compound & space group & case & functional & remark & result \\
\hline
the reactant complex of the gas-phase protolysis InF3 + CH3CH(CH3)OH → In(CH3CH(CH3)O)F2 + HF & - & singlet & ωB97M-V//ωB97X-D3(BJ) & not checked against measurements & enthalpy minus the summed enthalpies of the isolated reactants, all at 298 K -123.4 kJ mol⁻¹ \\
amorphous InGaZnO$_{4}$ surface with 6.9 OH groups per nm² & - & band of the bend of OH bonded to two Zn (mixed with the Mo-O stretch of O bonded to Ga and Mo; the 2nd highest in wavenumber of 3 such; one mode per cell) at the reacting site before the step O-MoO2Cl* + H2O → O-MoO2(OH)* + HCl (earlier: MoO2Cl2 binds at O-H and loses Cl as HCl), cell area 1.2 nm² & rev-vdW-DF2 & such values missed their lab check in r2SCAN+rVV10; one small patch, and a learned potential made the glass & harmonic frequency ω 787 cm⁻¹ \\
Os$_{2}$Al$_{3}$ & I4/mmm & freestanding [100]-oriented nanowire, 1.34 nm in diameter,, 32 atoms/cell, cell formula Al$_{19}$Os$_{13}$ & r²SCAN & magnetic here, unlike the bulk, perhaps spuriously; functionals differ widely on its moments; its moments gain little, and may vanish with more k-points & maximum magnetic moment per atomic site 0.42 μB; lowest site magnetic moment (largest moment taken as positive) -0.20 μB; Σμ_i over all atoms in the 32-atom cell 0.82 μB \\
hydroxylated hexagonal La2O3(0001), with 10.0 OH per nm² & - & Si atom (in C3H9Si; bonded to 3 C, and to O of the surface) of reacted SiMe3Cl (split into C3H9Si (on O) and Cl (on La)), coverage 0.83 per nm² & r2SCAN ΔSCF on r2SCAN+rVV10 geometries & not checked against measurements; one of several forms of this termination; the surface is metastable, as it has a lower form; other products may be lower; a little less sure, as it converged slowly & Si 2p3/2 core-level shift with respect to Si bound to 3 C and Cl in gaseous trimethylchlorosilane -2.64 eV; core-hole screening contribution to the silicon 2p3/2 shift relative to Si bonded to 3 C and Cl in gaseous Me3SiCl -1.00 eV \\
Pd_Ta in a-Ta$_{75}$Si$_{25}$ & - & averaged over sites & PBEsol on r2SCAN geometries & not checked against measurements; a learned potential made the glass & substitutional energy with respect to bulk palladium and bulk tantalum -0.51 eV \\
InMe3 adsorbed on hydroxylated α-Al2O3(0001), with 5.1 terminal OH and 5.1 bridging OH per nm² & - & molecularly adsorbed at 0.73 per nm² & HSE06-D3//r2SCAN+rVV10 & not checked against measurements; partly dissociated, with a bond stretched by over 18%; a bond of the surface opens & E$_{ad}$ (negative values indicate attraction to the surface) -1.08 eV \\
HfZrO$_{4}$ & Pc & pair made of a substitutional Mg impurity at the Hf site and a vacant O site, polar orthorhombic phase, Hf and Zr in alternate (001) planes, charge -1, spin 1/2, on the O site with 2 Hf and 1 Zr at a mean 2.11 Å, about C1 symmetry, nucleus: Zr with 6 O at 2.02 to 2.23 Å, with the most spin & HSE06 & the isotropic part lacks core polarization & anisotropic component (A∥ − A$_{iso}$)/2 of the ⁹¹Zr hyperfine tensor -12.0 MHz \\
Ni/W(211) (single adatom) & - & - & transition-state theory on PBEsol & the same calculation in r2SCAN+rVV10 missed its lab check on barriers; the search for paths was incomplete & hop frequency per pathway in the easiest direction at 25 °C 11000 s⁻¹; hop frequency per pathway in the easiest direction at 100 °C 540000 s⁻¹; hop frequency per pathway in the easiest direction at 250 °C 4.7e+07 s⁻¹; hop frequency per pathway in the easiest direction at 400 °C 5.6e+08 s⁻¹ \\
reaction AlH3(N(CH3)3)* → AlH3* + N(CH3)3* on Al/Co-terminated CoAl(110) precovered with 3.3 CH2CHCH2 per nm² & - & surface cell area 0.91 nm² & rev-vdW-DF2 & this method missed its lab check on clean surfaces' barriers; only an estimate, as no saddle converged & E$_{TS}$ − E$_{IS}$, with the adsorbed reactant as initial state 0.45 eV; E$_{TS}$ relative to the gas-phase reactant -2.30 eV \\
non-crystalline In-Ga oxide of metal composition In:Ga = 1:1 & - & O atom (bonded to 1 In and 2 Ga at 1.82 to 2.11 Å), quenched structure 6, no defects & LAK on r2SCAN geometries & such values missed their lab check; a learned potential made the glass & ¹⁷O quadrupole coupling constant (C_Q) 4.23 MHz \\
(101) surface of α-cristobalite SiO$_{2}$ with 4.9 Q³ silanols/nm² & - & band of the umbrella of CH3 bonded to C (one mode per cell) at the reacting site after the step O-MoCl4* + BEt3 → O-MoEtCl3* + BEt2Cl (earlier: MoCl5 binds at O-H and loses Cl as HCl), cell area 1.6 nm² & r2SCAN+rVV10 & such values missed their lab check in r2SCAN+rVV10; the product may have lower forms & harmonic frequency ω 1368 cm⁻¹; ω$_{harm}$ (D in place of H) 1030 cm⁻¹ \\
(111)-oriented polar orthorhombic HfO$_{2}$ (space group Pca2_1) between short-circuited (0001)-oriented ruthenium electrodes & - & 10-cation-plane film, Ru (hcp) strained to match, abrupt contacts, single-domain state, P vs. cubic fluorite & r2SCAN+rVV10 & not checked against measurements & mid-film out-of-plane polarization as a fraction of the bulk value 105 % \\
Ni at a Σ = 7 (0001) twist boundary in hcp Ru & - & substituted for Ru where the boundary is most open, one solute atom per 1.33 nm² of grain boundary & r²SCAN & this method missed its lab check & energy change on moving the solute from a substitutional site in bulk Ru to the segregation site -0.38 eV \\
polar orthorhombic (Pca21) ZrO2 with Mg on 6.25% of the cation sites and Mo on 6.25% of the cation sites & - & stress-free, one quasi-random Zr28Mg2Mo2O64 cell & PBEsol & - & direction-averaged clamped-strain static permittivity 28.5; static k value along the long a-axis at fixed strain 23.4; ε$_{22}$^S (static) 30.6; ε$_{33}$^S (static, polar axis c) 31.3 \\
aqueous species Zr(HPO$_{4}$)$_{2}$(OH)(H$_{2}$O)$_{2}$⁻ & - & pentagonal bipyramidal, singlet, ligand bound by 4 phosphoryl O, protonated at phosphoryl O ×2; ligand, in any protonation state: phosphate & B3LYP-D4/C-PCM with no outer waters & - & length of the O–H bond to the most positive H atom 0.972 Å; E$_{ZPE}$ 305.8 kJ mol⁻¹; ligancy of Zr 7 \\
hexafluoroacetylacetone (enol) adsorbed on a free monolayer of WSe2 & - & molecularly adsorbed at 0.66 per nm² & r2SCAN+rVV10 & - & minimum nonbonded C(ads)···Se(surf) distance 3.42 Å; largest change in carbon-fluorine bond length on adsorption 0.019 Å \\
amorphous oxide with a metal composition of In:Ga:Zn = 4:1:1 & - & O atom (bonded to 3 In; to 4 In without the defect; 1.56 Å from the defect) at interstitial H (charge +1; as a hydroxyl; nearest metals Zn at 2.4 Å, Ga at 2.5 Å, In at 2.6 Å, In at 2.8 Å and In at 2.9 Å) & LAK on r2SCAN geometries & such values missed their lab check; a learned potential made the glass & ¹⁷O quadrupole coupling constant (C_Q) 2.43 MHz \\
4H-SiC & P63mc & Si on C's site next to a vacancy of C, 4H polytype, charge +1, C1 symmetry, local vibrational mode: the 2nd highest of 2, in a phonon gap & r²SCAN & - & fraction of the mode's kinetic energy localized on the defect's Si atom 0.44; proportion of the vibrational mode's kinetic energy localised on the silicon neighbour with the greater share among the 2 at 2.16 Å from the defect's silicon 0.21; fractional contribution to the mode kinetic energy from one Si neighbor 2.20 Å from the defect's Si 0.12; fraction of the mode's kinetic energy on a Si atom 2.16 Å from the defect Si (smaller fraction of 2 such atoms) 0.10; angle between the c axis and the displacement of the defect Si atom 67 ° \\
Mn4 cluster on Ag(111) & - & not reacted with the substrate & r2SCAN+rVV10 & this method missed its lab check & energy of the heaped or upright form relative to the flat-lying form 0.73 eV \\
H-covered Si(100)-(2×1) at 1 ML (one H per dimer atom) & - & reaction Si-H* + SbCl3 → Si-SbCl2* + HCl (ligand exchange on a hydrogen-ended surface), 1.18 nm² surface cell & r2SCAN+rVV10 & - & ZPE contribution to the surface reaction barrier E$_{a}$, referenced to the adsorbed reactant -0.12 eV; ZPE(TS) − ZPE(separated reactants) -0.10 eV; ΔE$_{ZPE}$ of adsorption, prior to reaction 0.01 eV; ZPE contribution to the overall reaction energy, with reactants and products both at infinite separation -0.03 eV \\
zinc-blende GaAs & - & pair made of a substitutional Mg impurity at the Ga site and a vacant As site, q = 0 & r²SCAN & - & Q_As (Bader, single atom at r = 4.7 Å from the defect centre) -0.66 e; mean QTAIM charge q(As) of 2 atoms 4.8 Å from the centre of the defect -0.65 e \\
amorphous In-Zn oxide (In:Zn = 5:1) & - & O atom (bonded to 4 In; 3.67 Å from the defect) at interstitial H (charge -1; as H on metal; nearest metals In at 1.7 Å, In at 1.8 Å, In at 2.7 Å, Zn at 3.4 Å and Zn at 3.6 Å) & HSE06 on r2SCAN geometries & such values missed their lab check; a learned potential made the glass; usually not the lowest form at this charge & ¹⁷O quadrupole coupling constant (C_Q) -2.24 MHz \\
initially bare tetragonal SrTiO3(001), SrO-ended, after adsorbing 5.0 HBr per nm² & - & removal of one surface atom as H2O(g), 1.21 nm² cell & r2SCAN+rVV10 & not checked against measurements; a rebuilt layer, which a real surface needn't reach; an upper bound & E$_{removal}$ (easiest site found, any ligands from the surface) 2.00 eV \\
gas-phase reaction CH2CHNCCH2 → CH2CNH + C2H2 & - & - & optB88-vdW//PBE0-D3(BJ) & not checked against measurements & Δ$_{r}$H(298 K) 153.3 kJ mol⁻¹ \\
OH-covered β-Ga$_{2}$O$_{3}$(010) (terminal hydroxyl density 5.8 nm⁻², bridging hydroxyl density 5.8 nm⁻²) & - & surface Ga atom (bonded to 5 O, and to O of the adsorbate; 1.8 Å below the adsorbate-free surface's top heavy atom) beside intact adsorbed MeOH, adsorbed at a surface density of 0.73 × 10¹⁴ per cm² & PBEsol ΔSCF on r2SCAN+rVV10 geometries & its lab check passed, but had no case like this & Ga 2p3/2 binding energy shift relative to the substrate peak 0.10 eV \\
reaction Mo(C6H6)* → Mo(cyclo[CCHCHCHCHCH])* + H* on Si-terminated Mo3Si(110) precovered with 17.7 Si per nm² & - & surface cell area 1.35 nm² & RPBE//rev-vdW-DF2 & the barrier may be far too high, as the path may not begin at the reactant's lowest pose; the surface itself rearranges; the search may have missed a lower arrangement of the layer; the barrier may be too low, as DFT didn't follow the whole path & E$_{TS}$ − E$_{IS}$, with the adsorbed reactant as initial state 1.39 eV \\
H interstitial near the SiO$_{2}$/Si(001) interface (model 2) & - & 1.2 Å into the Si from interface 1, bonded to 2 Si at charge +1, bonded to 1 O at charge -1 & TASK & one site in one model; the H stays a proton, with its electrons on the stack's own atoms; the same calculation in HSE06 missed its lab check & spacing of the (q/q−1) and (q+1/q) charge transition levels, U_eff = ε(q/q−1) − ε(q+1/q), at q = 0 0.34 eV \\
NbSi$_{2}$ & P6$_{2}$22 & pair made of H in an interstitial position and a vacant Nb site & LAK + defect scattering theory & not checked against measurements & isotropic average of the dilute-limit defect resistivity per at.% 70.5 μΩ cm per at.% \\
Ni solute at the CSL-matched Mo(110)‖Ti(0001) interface & - & areal solute density 1/1.05 nm⁻², commensurate 15:14 surface cells, θ = 0.4°, ε(Ti) = 1.4%, -0.6% & r²SCAN & not checked against measurements; an idealized interface, with no sites tried inside the Ti; the partner has distorted; may depend strongly on the coverage & segregation energy at the preferred site with respect to the substitutional position in bulk Mo (negative = exothermic) -2.01 eV \\
gaseous Rh(CH3C(O)O)Cl2 & - & - & r2SCAN-D4//ωB97X-D3(BJ) & - & E(singlet) − E(triplet) 41.3 kJ mol⁻¹ \\
baddeleyite (ZrO$_{2}$) & - & C in an interstitial position, spin magnetic moments of 1 and 0 μB in charge states -3 and -4, respectively, metastable in charge state -4 & r²SCAN & one charge is never the lowest (negative U); the same atoms are lower as another defect; such barriers missed their lab check, and real ones can be far lower & classical electron capture barrier at charge -3 from the configuration coordinate diagram 0.07 eV; activation barrier for capture of an electron at charge -3, Marcus model 0.07 eV \\
wurtzite ZnO & P63mc & Cu on Zn's site next to Mg on Zn's site, charge +1, spin 1, about C1 symmetry, nucleus: Cu with 4 O at 1.89 to 1.90 Å, part of the defect and with the most spin & DD-PBE0 on HSE06 geometries & not checked against measurements & C$_{Q}$(⁶³Cu) -60.2 MHz \\